First-principles data

With SOGGA11-X, we obtain for In5SnSb2AsTe (#1) (remark: doubtful: it includes the strain energy of another functional's geometry) an In5SnSb3Te–In5SnAs3Te mixing energy (P1 endmembers as reference) of 4.067 meV/atom.